DFT results

LAK with a full core hole on r2SCAN geometries run on amorphous Ga-Zn-O with Ga:Zn = 2:1, O atom (neighbours Ga at 1.87 Å (which has 4 O), Ga at 1.94 Å (4 O), Zn at 2.06 Å (3 O), Zn at 2.07 Å (5 O); 3.0 Å from the defect) at an O vacancy (charge 0; the missing O was bonded to 2 Ga and 1 Zn; nearest metals Zn at 1.3 Å, Ga at 1.6 Å, Ga at 2.8 Å, Ga at 3.2 Å and Ga at 3.5 Å), convolved with a 1 eV broadening function, energies calibrated on the observed peak of ZnO (remark: not checked against measurements; a learned potential made the glass; includes a lasting rearrangement of the glass) finished: O K-edge absorption cross section at the 1st of 2 peaks = 1.15 Mb, O K-edge XAS peak cross-section (peak 2 of 2) = 0.55 Mb
LAK with a full core hole on r2SCAN geometries run on a-InGaZnO4 model prepared by cooling at 270 K/ps, O atom (neighbours Ga at 1.84 Å (which has 4 O), In at 2.12 Å (4 O), In at 2.16 Å (5 O)), defect-free quenched configuration #7, spectral broadening 1 eV, measured ZnO peak used as the energy calibration standard (remark: not checked against measurements; a learned potential made the glass) finished: O K-edge absorption cross section at the 1st of 5 peaks = 1.07 Mb, O K-edge XAS peak cross-section (peak 2 of 5) = 0.82 Mb, O K-edge XAS peak height (absolute cross section, 3rd of 5 peaks) = 0.81 Mb, O K-edge absorption cross section at the 4th of 5 peaks = 0.45 Mb, O K-edge absorption cross section at the 5th of 5 peaks = 0.40 Mb
r2SCAN with half a core hole run on amorphous Ga-Zn-O with Ga:Zn = 1:1, O atom (neighbours Ga at 1.80 Å (which has 4 O), Zn at 1.88 Å (4 O), Zn at 2.03 Å (4 O)), defect-free quenched configuration #2, spectral broadening 1 eV, measured ZnO peak used as the energy calibration standard (remark: not checked against measurements; a learned potential made the glass) finished: O K-edge absorption cross section at the 1st of 3 peaks = 1.32 Mb, O K-edge XAS peak cross-section (peak 2 of 3) = 0.68 Mb, O K-edge XAS peak height (absolute cross section, 3rd of 3 peaks) = 0.51 Mb